According to r2SCAN, Pt₇AuBi₂Sb₂ (space group No. 139) has a Pt 5d PDOS at EF (states/eV/Pt atom) of 0.43, an Au 5d PDOS at EF (states/eV/Au atom) of 0.35, a Bi 6s PDOS at EF (states/eV/Bi atom) of 0.051, a Bi 6p PDOS at EF (states/eV/Bi atom) of 0.44, a Sb 5s PDOS at EF (states/eV/Sb atom) of 0.038 and a Sb 5p PDOS at EF (states/eV/Sb atom) of 0.50. At the r2SCAN level, Ca₂IrIn₈ (space group No. 123) shows a Ca 3d PDOS at EF (states/eV/Ca atom) of 0.36, an Ir 5d PDOS at EF (states/eV/Ir atom) of 0.35, an In 5s PDOS at EF (states/eV/In atom) of 0.075 and an In 5p PDOS at EF (states/eV/In atom) of 0.27. At the r2SCAN level, Sc₂Pd₈Au (space group No. 12) shows a Sc 3d PDOS at EF (states/eV/Sc atom) of 0.27, a Pd 4d PDOS at EF (states/eV/Pd atom) of 0.22 and an Au 5d PDOS at EF (states/eV/Au atom) of 0.12. At the r2SCAN level, CaPdZn2Ga (space group Imm2) shows a Ca 3d PDOS at EF (states/eV/Ca atom) of 0.44, a Pd 4d PDOS at EF (states/eV/Pd atom) of 0.22, a Zn 3d PDOS at EF (states/eV/Zn atom) of 0.011, a Ga 4s PDOS at EF (states/eV/Ga atom) of 0.058 and a Ga 4p PDOS at EF (states/eV/Ga atom) of 0.66. According to r2SCAN, Sc₂MgPt₄Zn (space group No. 166) has a Sc 3d PDOS at EF (states/eV/Sc atom) of 0.54, a Pt 5d PDOS at EF (states/eV/Pt atom) of 0.27 and a Zn 3d PDOS at EF (states/eV/Zn atom) of 0.006. According to r2SCAN, Zr₂PtGe₂ (space group No. 127) has a Zr 4d PDOS at EF (states/eV/Zr atom) of 1.03, a Pt 5d PDOS at EF (states/eV/Pt atom) of 0.42, a Ge 4s PDOS at EF (states/eV/Ge atom) of 0.006 and a Ge 4p PDOS at EF (states/eV/Ge atom) of 0.11. According to r2SCAN, TiWB (space group No. 63) has a Ti 3d PDOS at EF (states/eV/Ti atom) of 0.61, a W 5d PDOS at EF (states/eV/W atom) of 0.46 and a B 2p PDOS at EF (states/eV/B atom) of 0.11. According to r2SCAN, Zr₃MnPd₁₂ (space group No. 123) has a Zr 4d PDOS at EF (states/eV/Zr atom) of 0.24, a Mn 3d PDOS at EF (states/eV/Mn atom) of 0.14 and a Pd 4d PDOS at EF (states/eV/Pd atom) of 0.075. At the r2SCAN level, Ba₂Pd₄Ge₃Bi (space group No. 115) shows a Ba 5d PDOS at EF (states/eV/Ba atom) of 0.46, a Pd 4d PDOS at EF (states/eV/Pd atom) of 0.29, a Ge 4s PDOS at EF (states/eV/Ge atom) of 0.056, a Ge 4p PDOS at EF (states/eV/Ge atom) of 0.68, a Bi 6s PDOS at EF (states/eV/Bi atom) of 0.037 and a Bi 6p PDOS at EF (states/eV/Bi atom) of 0.44. According to r2SCAN, Y6InAl2 (space group Immm) has an Y 4d PDOS at EF (states/eV/Y atom) of 0.68, an In 5s PDOS at EF (states/eV/In atom) of 0.014, an In 5p PDOS at EF (states/eV/In atom) of 0.12 and an Al 3p PDOS at EF (states/eV/Al atom) of 0.26. According to r2SCAN, Y₄SiTeS₂ (space group No. 10) has an Y 4d PDOS at EF (states/eV/Y atom) of 0.51, a Si 3p PDOS at EF (states/eV/Si atom) of 0.13, a Te 5s PDOS at EF (states/eV/Te atom) of 0.002, a Te 5p PDOS at EF (states/eV/Te atom) of 0.076 and a S 3p PDOS at EF (states/eV/S atom) of 0.056. According to r2SCAN, Hf₄CuGaC₂ (space group No. 187) has a Hf 5d PDOS at EF (states/eV/Hf atom) of 0.66, a Cu 3d PDOS at EF (states/eV/Cu atom) of 0.14, a Ga 4s PDOS at EF (states/eV/Ga atom) of 0.022, a Ga 4p PDOS at EF (states/eV/Ga atom) of 0.23 and a C 2p PDOS at EF (states/eV/C atom) of 0.10. At the r2SCAN level, BaAlSn₃ (space group No. 63) shows a Ba 5d PDOS at EF (states/eV/Ba atom) of 0.25, an Al 3p PDOS at EF (states/eV/Al atom) of 0.14, a Sn 5s PDOS at EF (states/eV/Sn atom) of 0.072 and a Sn 5p PDOS at EF (states/eV/Sn atom) of 0.33. According to r2SCAN+rVV10, Nb₂WSe₆ (space group No. 12) has a Nb 4d PDOS at EF (states/eV/Nb atom) of 0.45, a W 5d PDOS at EF (states/eV/W atom) of 0.54 and a Se 4p PDOS at EF (states/eV/Se atom) of 0.19. At the r2SCAN level, Y₆PtCu₂ (space group No. 71) shows an Y 4d PDOS at EF (states/eV/Y atom) of 0.92, a Pt 5d PDOS at EF (states/eV/Pt atom) of 0.18 and a Cu 3d PDOS at EF (states/eV/Cu atom) of 0.085. According to r2SCAN+U, MgFe₂AsO₄ (space group No. 15) has a Fe 3d PDOS at EF (states/eV/Fe atom) of 0.005, an As 4s PDOS at EF (states/eV/As atom) of 0.014, an As 4p PDOS at EF (states/eV/As atom) of 0.076 and an O 2p PDOS at EF (states/eV/O atom) of 0.009.